{"formula": "Lu2Si2O7", "sg": "Fd-3m", "case": "-1% uniaxial strain along [110]", "xc": "r²SCAN", "remark": "doubtful", "electron band mass [m_0]": 1.79}
{"formula": "Al4 As3 In1 P2", "sg": "R3m", "xc": "PBEsol", "electron band mass [m_0]": 0.33}
{"formula": "Ga1 O3 Sc1", "sg": "C2/m", "xc": "r²SCAN", "electron band mass [m_0]": 0.46}
{"formula": "Ce3 O8 Zr1", "sg": "P4/mmm", "xc": "r²SCAN", "remark": "doubtful", "electron band mass [m_0]": 3.31}
{"formula": "Ge4 S1 Se7", "sg": "C2", "xc": "PBE", "electron band mass [m_0]": 1.58}
{"formula": "GeSi13", "sg": "R3m", "xc": "TPSS", "electron band mass [m_0]": 0.27}
{"formula": "Cu1 K1 S3 Zr1", "sg": "Cmcm", "case": "+2% biaxial strain in the (100) plane", "xc": "PBE", "remark": "doubtful", "electron band mass [m_0]": 0.73}
{"formula": "21R-SiC", "case": "+0.75% uniaxial strain along [0001]", "xc": "PBE", "electron band mass [m_0]": 0.52, "observed": "unstrained SiC (α, wurtzite, P63mc): electron mass = 0.6 m_e"}
{"formula": "Se1 Sr1", "sg": "Fm-3m", "xc": "r²SCAN", "electron band mass [m_0]": 0.39}
{"formula": "Na3 O8 Ta1", "sg": "I-42m", "xc": "r²SCAN", "electron band mass [m_0]": 1.74}
{"formula": "Hf1 O8 Si2 Zr1", "sg": "Amm2", "xc": "r²SCAN", "electron band mass [m_0]": 0.42}
{"formula": "cubic HfO2", "sg": "Fm-3m", "xc": "PBE", "electron band mass [m_0]": 0.86}
{"formula": "PbGeI4", "sg": "C2/m", "xc": "PBE", "electron band mass [m_0]": 0.47}
{"formula": "Ba3 O5 Ti1", "sg": "I4/mcm", "case": "-0.5% biaxial strain in the (110) plane", "xc": "vdW-DF2", "remark": "doubtful", "electron band mass [m_0]": 1.58}
{"formula": "H4SnN2F2", "sg": "C2/m", "case": "+1.5% shear strain between [001] and [010]", "xc": "LDA", "electron band mass [m_0]": 0.39}
{"formula": "In5P4As", "sg": "I-4", "xc": "WC", "electron band mass [m_0]": 0.03}